Q: What does DFT (LDA) give for ZnGa2GeN4 in I-4?
A: The V/N is 11.1 Å^3/atom.

Q: What does DFT-PBEsol give for TiGa4O8 in C2/m?
A: The V/N is 11.2 Å^3/atom.

Task: estimate the PET-OMat-S (machine-learned potential) result for LaAg5Ba2Se5S in Cm (+0.5% biaxial strain in the (010) plane).
Answer: V/N 26.9 Å^3/atom

Q: What does PET-OMat-S (machine-learned potential) give for TiSiC2 in P3m1 (at 6 GPa)?
A: The V/N is 11.5 Å^3/atom.

Q: What does DFT-r2SCAN give for ordered MgSiP0.5SbAs0.5 in C2?
A: The V/N is 25.8 Å^3/atom.

Q: What does DFT-PBEsol give for Nb3CN2 in I4/mmm?
A: The V/N is 10.7 Å^3/atom.

Task: estimate the PET-OMat-S (machine-learned potential) result for InAl2NP2 in Imm2.
Answer: V/N 18.7 Å^3/atom

Task: estimate the DFT-PBEsol result for InAuMg2 in Cmmm.
Answer: V/N 19.5 Å^3/atom

Q: What does DFT (LDA) give for ZrInSi2 in P4/mmm?
A: The V/N is 17.5 Å^3/atom.

Task: estimate the DFT-PBEsol result for Hg5CdSe2Te4 in Cm.
Answer: V/N 32.5 Å^3/atom

Q: What does PET-OMat-S (machine-learned potential) give for ZnSc2O4 in R3m (at 8 GPa)?
A: The V/N is 12.0 Å^3/atom.

Task: estimate the DFT (LDA) result for In5Mg3Ir4 in P-43m.
Answer: V/N 20.0 Å^3/atom

Q: What does DFT (LDA) give for Ca2SrAs2 in P-3m1?
A: The V/N is 28.7 Å^3/atom.

Q: What does PET-OMat-S (machine-learned potential) give for Ga2PSb in C2/m?
A: The V/N is 20.7 Å^3/atom.

Q: What does optB88-vdW give for Ga2CaS2Se2 in Cccm?
A: The V/N is 24.1 Å^3/atom.

Task: estimate the DFT-PBEsol result for ordered Hg0.4Cd0.6 in C2/m.
Answer: V/N 21.9 Å^3/atom

Q: What does DFT-PBEsol give for MnK2Cl5Br in I4mm?
A: The V/N is 25.4 Å^3/atom.

Task: estimate the r2SCAN+rVV10 result for RuNiSrGe2 in I-4m2 (-3% biaxial strain in the (001) plane).
Answer: V/N 18.0 Å^3/atom

Task: estimate the DFT-PBEsol result for AlCo2Si2 in P-3m1.
Answer: V/N 12.0 Å^3/atom

Task: estimate the PET-OMat-S (machine-learned potential) result for Sn6SiC in P3m1 (+1.5% biaxial strain in the (0001) plane).
Answer: V/N 29.9 Å^3/atom

Q: What does PET-OMat-S (machine-learned potential) give for Ru2LaSi2N in I4/mmm?
A: The V/N is 16.2 Å^3/atom.

Task: estimate the BLYP result for WNbSi2C4 in P3m1.
Answer: V/N 12.5 Å^3/atom

Task: estimate the PET-OMAD-S (machine-learned potential) result for chalcopyrite MgSnAs2 in I-42d.
Answer: V/N 27.6 Å^3/atom

Task: estimate the vdW-DF result for Ti3TaC2N2 in I4/mmm.
Answer: V/N 10.5 Å^3/atom

Task: estimate the HSE12 result for TiNH in F-43m.
Answer: V/N 8.3 Å^3/atom

Q: What does AM05 give for NbSiP in P4/nmm?
A: The V/N is 14.8 Å^3/atom.

Q: What does DFT (LDA) give for ordered PbGe0.5Si2.5 in P3m1?
A: The V/N is 24.6 Å^3/atom.

Task: estimate the SCAN result for RhNa2 in Fm-3m (at 4 GPa) (remark: doubtful).
Answer: V/N 22.2 Å^3/atom

Q: What does SG4 give for AlIn2N3 in P-3m1 (-2.4% biaxial strain in the (0001) plane)?
A: The V/N is 10.7 Å^3/atom.

Task: estimate the GAM result for InGa2N3 in Imm2 (+1% biaxial strain in the (100) plane).
Answer: V/N 13.7 Å^3/atom

Task: estimate the DFT-PBEsol result for BSi2P in I-42d (-1.2% uniaxial strain along [100]).
Answer: V/N 15.0 Å^3/atom

Task: estimate the DFT-r2SCAN result for PbZnSr2Te4 in P2/m.
Answer: V/N 33.7 Å^3/atom